Calculated properties

HSE predicts that C18H8N2 [#14] has a calculated energy gap of 2.67 eV.